| crystal | space group | case | theory | remark | E_f [eV per atom] |
|---|---|---|---|---|---|
| Fe-Sn compound Fe₈Sn | I4/mmm, #139 | - | PET-OMat-S (machine-learned potential) | - | 0.12 |
| potassium iron ruthenium sulfide (K₂FeRuS₆) | R3m, #160 | - | r2SCAN meta-GGA | - | -0.60 |
| barium lead magnesium fluoride (Ba₃PbMg₂F₁₂) | Amm2, #38 | - | DFT (PBEsol) | - | -3.52 |
| HMnCl3 | P-1 | sheet, 1 layer | SOGGA | not the ground state; doubtful: it includes the strain energy of another functional's geometry | -0.83 |
| zirconium copper silicide (Zr₂CuSi₄) | Cmcm, #63 | - | PET-OMat-S (machine-learned potential) | - | -0.58 |
| Ir-Pt-Ni compound IrPt₄Ni₅ | P4/mmm, #123 | - | DFT (PBEsol) | - | -0.06 |
| InAlPSb | P3m1 | - | PBEsol+D3(BJ) | doubtful: it includes the strain energy of another functional's geometry | -0.08 |
| Hf₃Ti₄CN₆ | R3m, #160 | - | TM | doubtful: it includes the strain energy of another functional's geometry | -1.73 |
| Y-Pd-Sn compound YPd₂Sn₂ | P4/nmm, #129 | - | HSE06 hybrid DFT | doubtful: it includes the strain energy of another functional's geometry | -0.87 |
| barium calcium cobalt germanide (BaCaCo₅Ge₄) | Cm, #8 | - | DFT (PBEsol) | - | -0.33 |
| BaSrRh2Co2Sn4 | Imma | - | HSE06 hybrid DFT | - | -0.30 |
| Ga₂S₂Te | Cc, #9 | - | r²SCAN+D4 | - | -0.69 |
| Sr-Ca-Zn compound Sr₃Ca₄Zn | P4/mmm, #123 | - | r²SCAN+D3(BJ) | doubtful: it includes the strain energy of another functional's geometry | -0.02 |
| lithium manganese zirconium sulfide (LiMnZrS₄) | Imma, #74 | - | BEEF-vdW | doubtful: it includes the strain energy of another functional's geometry | -1.24 |
| TaRuCo | P63/mmc | - | r2SCAN meta-GGA | - | -0.24 |
| Ni-Cu-Al compound Ni₃Cu₃Al₂ | P3m1, #156 | - | revTPSS | doubtful: it includes the strain energy of another functional's geometry | -0.03 |